{"formula": "In3Rh2Ir", "case": "film, in (010) orientation,, about 13 Å thick ({110} on the underlying cubic axes), with Tl for the outermost In", "xc": "HSE06", "calculated bandgap [eV]": 0.00}
{"formula": "ordered GaP0.6As0.4", "sg": "Cm", "case": "(010) surface, 7.8 Å film", "xc": "BEEF-vdW", "electron affinity (EA) [eV]": 4.21}
{"formula": "In2CuMn", "sg": "P4/mmm", "xc": "AM05", "density of states within about 0.4 eV of the Fermi energy [states/eV per atom]": 0.451, "near-EF spin polarization [%]": -32.47, "maximum local spin moment [μ_B]": 3.003, "excess enthalpy over a mechanical mixture of P4/mmm MnIn and P4/mmm CuIn [meV/atom]": -34.91}
{"formula": "CoAgCu", "sg": "C2/m", "case": "neutral Cu-on-Co antisite, 36-atom cell", "xc": "HSE06", "density of states within about 0.4 eV of the Fermi energy [states/eV per atom]": 0.244, "near-EF spin polarization [%]": -19.90, "total magnetization of the cell [μ_B]": 21.65, "maximum local spin moment [μ_B]": 2.083}
{"formula": "SbTe", "sg": "P-3m1", "xc": "r²SCAN", "calculated energy separation between the highest filled and lowest empty states [eV]": 0.000}
{"formula": "AgAuLaGe2", "sg": "I-4m2", "xc": "PBEsol", "density of states within about 0.2 eV of the Fermi energy [states/eV per atom]": 0.270}
{"formula": "V3Mo2Ru", "sg": "P4/mmm", "case": "(110) surface, 4.3 Å film", "xc": "MS0", "remark": "doubtful: it includes the strain energy of another functional's geometry", "surface energy [J/m2]": 3.01}
{"formula": "ScSe5", "sg": "Cmcm", "xc": "LDA", "remark": "doubtful: it includes the strain energy of another functional's geometry", "formation energy per atom [eV per atom]": -0.63}